Simulation summary

At the N12 level, trigonal BaSr4Nb4O15 (P3m1, trigonal) shows a mean electron effective mass of 0.89 electron masses. According to r2SCAN, orthorhombic In3Ga2ScN6 (Pmm2, orthorhombic) has a mean electron effective mass of 0.16 electron masses. At the TASK level, monoclinic MgZn2HgSe2Te2 (Pm, monoclinic) shows a mean electron effective mass of 0.14 electron masses. According to LAK, a 2D form of monoclinic HfTeSe4 (P2/m, monoclinic) (1 layer) (remark: doubtful) has a mean electron effective mass of 0.17 electron masses. According to PBEsol, orthorhombic BeCd2Te3 (Cmc21, orthorhombic) has a mean electron effective mass of 0.11 electron masses. At the PBEsol level, monoclinic Cs2RbI3Br6 (C2/m, monoclinic) shows a mean electron effective mass of 0.73 electron masses. According to PBEsol, orthorhombic Ca2Pb4Se3S3 (Pmmm, orthorhombic) has a mean electron effective mass of 0.26 electron masses. According to r2SCAN, monoclinic Ga2Ge2O7 (C2/m, monoclinic) has a mean electron effective mass of 0.28 electron masses. At the rVV10 level, a sheet of SnGeO3 (R-3) (1 layer) shows a mean electron effective mass of 0.56 electron masses. According to PBEsol, monoclinic SbGaO3 (Cm, monoclinic) has a mean electron effective mass of 0.45 electron masses. According to r2SCAN, Rb2Pt4SeS5 (Cm) has a mean electron effective mass of 0.47 electron masses. At the r2SCAN+D3(BJ) level, a 2D form of monoclinic CuTeSeCl (P21/c, monoclinic) (1 layer) shows a mean electron effective mass of 1.46 electron masses. At the LAK level, rhombohedral BaCa3Zr2Ti2O12 (R3m, rhombohedral) shows a mean electron effective mass of 1.20 electron masses. At the EV93 level, a 2D form of rhombohedral AlSiTe (R-3m, rhombohedral) (1 layer) shows a mean electron effective mass of 0.34 electron masses. According to WC, Cu2TeSe3 (Cc) has a mean electron effective mass of 0.47 electron masses. At the PBEsol level, Ac2La4O8IBr (I4/mmm) shows a mean electron effective mass of 0.45 electron masses. At the PBEsol level, orthorhombic Rb2K2Zn2SiGe (Amm2, orthorhombic) shows a mean electron effective mass of 0.49 electron masses. According to rVV10, Cu2SnCl6 (R3) has a mean electron effective mass of 0.30 electron masses. At the rVV10 level, monoclinic ordered W0.2Mo0.8Se2 (Cm, monoclinic) (remark: doubtful) shows a mean electron effective mass of 0.65 electron masses. At the HSE06 level, Al2AsSb (Pmc21) shows a mean electron effective mass of 0.19 electron masses. According to r2SCAN, tetragonal SnPb7S2Se4Te2 (I4/mmm, tetragonal) (remark: doubtful: the gap is so narrow that the bands may be inverted) has a mean electron effective mass of 0.14 electron masses. According to r2SCAN, monoclinic Sc3Ga4AlAs8 (Pm, monoclinic) has a mean electron effective mass of 0.10 electron masses. According to r2SCAN+D3(BJ), monoclinic AsSe2 (C2/m, monoclinic) (remark: doubtful) has a mean electron effective mass of 0.31 electron masses. At the HISS level, monoclinic Mg3Se2Te (Cc, monoclinic) shows a mean electron effective mass of 0.21 electron masses. According to PBEsol, tetragonal Ga2SeS4 (I4/m, tetragonal) has a mean electron effective mass of 0.27 electron masses. At the rev-vdW-DF2 level, monoclinic Na2SnGeF4Br2 (Pm, monoclinic) (remark: doubtful) shows a mean electron effective mass of 0.72 electron masses. According to rVV10, orthorhombic InGaS2Se (Cmc21, orthorhombic) has a mean electron effective mass of 0.13 electron masses. According to r2SCAN, tetragonal RbKCaH4 (I4mm, tetragonal) has a mean electron effective mass of 0.81 electron masses. According to r2SCAN, YBiO4 (I41/amd) has a mean electron effective mass of 0.29 electron masses. According to rev-vdW-DF2, hexagonal Ga5BN6 (P-62m, hexagonal) has a mean electron effective mass of 0.27 electron masses. At the PBEsol level, monoclinic Na2LiCa6N3Se3 (C2/m, monoclinic) (remark: doubtful: it relaxed to a cell whose proportions differ from the given one's by over 8%) shows a mean electron effective mass of 0.43 electron masses. According to LDA, trigonal KLiPdCl6 (P312, trigonal) (remark: doubtful) has a mean electron effective mass of 5.74 electron masses.